First-principles data

amorphous SiO2 with 4.1 OH per nm², reaction O-H* + O-Ge(OH)3* → (O)2Ge(OH)2* + H2O (condensation; following O-H* + GeCl4 → O-GeCl3* + HCl and then O-GeCl3* + H2O → O-GeCl2(OH)* + HCl and then O-GeCl2(OH)* + H2O → O-GeCl(OH)2* + HCl and then O-GeCl(OH)2* + H2O → O-Ge(OH)3* + HCl; the grafted Ge is bonded to one O of the surface), 1.45 nm² cell
functional: r2SCAN+rVV10
remark: one patch of a glass that a learned potential made
saddle-point distance R(H···O) of the bond formed in the reaction: 1.35 Å
saddle-point distance R(Ge···O) of the bond formed in the reaction: 1.95 Å
TS bond length of the scissile O-H bond: 1.12 Å
TS bond length of the scissile Ge-O bond: 1.93 Å
lower limit on ν_i of the TS imaginary mode: 714 1/cm